Computed values

According to r2SCAN, an interstitial C atom (C_i) in alpha-quartz silica [#154] (charge -1, C1 symmetry, local vibrational mode: the highest of 2, mainly a stretch of O-C) has a fraction of the mode's kinetic energy localized on the defect's C atom of 0.50, a modal KE fraction (O neighbour, 1.34 Å from defect C) of 0.39 and an angle between the c axis and the displacement of the defect C atom of 60 deg. At the a collision-limit estimate on ωB97M(2)//PBE0-D3(BJ) level, the gas-phase reaction Fe(CO)4(NH3) → Fe(CO)4 + NH3 (remark: not checked against measurements; far from the other functionals; a ground state's spin is unsure) shows a common logarithm of an upper bound on the high-pressure-limit rate constant in s⁻¹ at 200 °C of -0.6, a common logarithm of an upper bound on the high-pressure-limit rate constant in s⁻¹ at 300 °C of 2.8 and a common logarithm of an upper bound on the high-pressure-limit rate constant in s⁻¹ at 400 °C of 5.2. According to PBEsol, S substituting for Al at the coincidence interface of Al3Sc(111) with N-terminated WC-type TaN(0001) (one solute atom per 0.87 nm², matched at 1:4 surface cells, rotated by 0°, TaN strained by -1.6% and -1.6%) (remark: the same calculation in r2SCAN missed its lab check; an idealized interface, with no sites tried inside the TaN; the fracture surfaces are metastable; the conductor would break within itself first) has a solute-induced change in the work of separation per solute atom in the Rice-Wang model, solute on the TaN side after fracture (negative = embrittling) of 0.37 eV. At the LAK on r²SCAN geometries level, an O atom (bonded to 1 In and 2 Ga; 3.96 Å from the defect) at an O vacancy holding one H (charge -1; as H on metal; the missing O was bonded to 4 In; nearest metals In at 2.1 Å, In at 2.3 Å, In at 2.3 Å, In at 2.6 Å and Ga at 3.1 Å) in a-InGaO (In:Ga = 1:1) (remark: such values missed their lab check; a learned potential made the glass; it may ionize in a larger cell; metals trap two of the electrons, and in HSE06 such forms are almost never as stable as charge +1) shows a ¹⁷O quadrupolar coupling constant C_Q of 5.70 MHz. At the collision-limit rate theory on ωB97M-V//ωB97X-D3(BJ) level, the gas-phase reaction NbCl5 + HCOOH → Nb(HCOO)Cl4 + HCl (remark: this method missed its lab check on rates; no saddle was found, and the real rate may be far lower; a second search found a slower path, over a saddle) shows a common logarithm of an upper bound on the second-order rate coefficient in cm³ molecule⁻¹ s⁻¹ at 100 °C in the infinite-pressure limit of -9.5, a common logarithm of an upper bound on the second-order rate coefficient in cm³ molecule⁻¹ s⁻¹ at 200 °C in the infinite-pressure limit of -9.4, a common logarithm of an upper bound on the second-order rate coefficient in cm³ molecule⁻¹ s⁻¹ at 300 °C in the infinite-pressure limit of -9.4 and a common logarithm of an upper bound on the second-order rate coefficient in cm³ molecule⁻¹ s⁻¹ at 400 °C in the infinite-pressure limit of -9.5. According to r2SCAN, an O atom (bonded to 1 Ga and 3 Zn; 3.01 Å from the defect) at an O vacancy holding one H (charge +1; as H on metal; the missing O was bonded to 4 Zn; nearest metals Zn at 2.1 Å, Zn at 2.3 Å, Zn at 2.4 Å, Zn at 2.6 Å and Zn at 3.3 Å) in a-In–Ga–Zn–O with cation ratio In:Ga:Zn = 1:1:4 (remark: such values missed their lab check; a learned potential made the glass; includes a lasting rearrangement of the glass) has a ¹⁷O quadrupolar coupling constant C_Q of -1.02 MHz and an asymmetry parameter η of the electric field gradient tensor of 0.60. According to HSE06 on r²SCAN geometries, 3C-SiC (space group F-43m) doped with 3.0×10²¹ cm⁻³ Ge occupying 6.25% of the C sites (without spin-orbit coupling, periodic arrangement of neutral dopant atoms, undoped bulk r2SCAN cell dimensions) (remark: not checked against measurements) has a host-core-aligned shift of the valence band maximum (VBM) with doping of 0.694 eV, a spectral weight retained by the valence band edge of 55 % and a germanium character of the valence band edge of 24 %. At the ωB97X-D3(BJ) level, an intermediate of the gas-phase ligand exchange Ti(N(CH3)2)4 + AlH(CH3)2 → TiH(N(CH3)2)3 + Al(N(CH3)2)(CH3)2 (singlet, both breaking and forming bonds present) shows a length of the Ti–N bond that is cleaved in the reaction of 2.12 Å, a Mayer bond index of the Ti-N bond that the reaction cleaves of 0.56, a length of the Al–H bond that is cleaved in the reaction of 1.66 Å, a Mayer bond index of the Al-H bond that the reaction cleaves of 0.59, a Ti–H separation for the bond created by the reaction of 2.00 Å and a Mayer bond order (MBO) of the Ti–H bond created during the reaction of 0.34.